{"formula": "NbC", "sg": "Fm-3m, No. 225", "case": "N trapped at a vacancy of C, N adjacent to 6 Nb", "xc": "r2SCAN+rVV10 on rescaled r2SCAN geometries", "remark": "not checked against measurements", "Eb of interstitial N to the vacancy (no ZPE, Eb > 0 for attraction) [eV]": 4.96, "N–vacancy binding energy (relative to interstitial N, positive for attraction, with r2SCAN ZPE correction) [eV]": 5.02}
{"formula": "IrO2", "sg": "P4_2/mnm, No. 136", "case": "N trapped at a vacancy of O, 3 Ir and 1 O around the nitrogen atom", "xc": "r2SCAN meta-GGA", "remark": "not checked against measurements", "Eb of interstitial N to the vacancy (no ZPE, Eb > 0 for attraction) [eV]": 5.71, "vacancy trapping energy of interstitial nitrogen with zero-point correction (positive when trapping is favorable) [eV]": 5.72}